Computed values

## monoclinic Ga6PAs5 (010) surface in Cm, monoclinic, 6.1 Å thick
HSE06@PBE results
calculated minimum direct band gap: 1.344 eV

## Li2PtSb in F-43m, (110) surface, 4.5 Å film
r2SCAN meta-GGA results
specific surface energy: 0.62 J m-2

## orthorhombic SnSi2CGe2 in Imm2, orthorhombic
PBEsol+D3(BJ) results
density of states within about 0.2 eV of the Fermi energy: 0.228 states/eV per atom

## BaSrTiSnO6 in Pmmm
DFT-LDA results
direction-averaged hole mass mh (harmonic mean): 1.054 m_0
isotropic shear modulus μ (Hill approximation): 107.7 GPa
Young's modulus (Voigt–Reuss–Hill average): 269.8 GPa
polycrystalline Poisson's ratio ν (Hill average): 0.253
polycrystalline P-wave velocity: 7.136 km/s
shear sound speed (polycrystalline): 4.106 km/s

## monoclinic ordered GeS0.5Te0.5 in Cm, monoclinic
DFT (PBEsol) results
a-axis lattice constant: 7.113 Å
b: 3.978 Å
length of lattice vector c: 13.09 Å

## rhombohedral Sn4As3 (10-11) surface in R-3m, rhombohedral, 7.0 Å thick
DFT (PBEsol) results
mean nearest-neighbour distance: 2.744 Å
film thickness measured between the outermost atomic centers: 5.941 Å
smallest interatomic separation: 2.682 Å

## rhombohedral ordered Ge0.9Si0.1 in R3m, rhombohedral, neutral Vac(Ge) center (site 5 of 9), 30-site supercell, μ_Si at the Si-rich limit
DFT (PBE) results
remark: doubtful: it includes the strain energy of another functional's geometry
defect formation enthalpy ΔHf: 1.86 eV

## tetragonal niobium dioxide (110) surface in I41/a, tetragonal, 6.9 Å thick
PET-MAD-S 1.6+D3(BJ) (machine-learned potential) results
specific surface energy: 1.22 J m-2